Q: What does HSE06 give for Sn on Hf's site next to Ti on Hf's site in monoclinic HfO2 (P21/c) (charge +1, spin 1/2, about C1 symmetry)?
A: The sum of Hf atomic spin populations is -0.02 electrons, the sum of O atomic spin populations is 1.05 electrons, the sum of Sn atomic spin populations is 0.00 electrons and the sum of Ti atomic spin populations is -0.04 electrons.